We ran r2SCAN on LiTi3N4 in Cmmm and found that its absorptive part of the interband relative permittivity at 0.5 eV is 3.4, its absorptive part of the interband relative permittivity at 0.75 eV is 0.86, its absorptive part of the interband relative permittivity at 1 eV is 0.61, its absorptive part of the interband relative permittivity at 1.25 eV is 0.61, its absorptive part of the interband relative permittivity at 1.5 eV is 0.99 and its absorptive part of the interband relative permittivity at 2 eV is 6.4.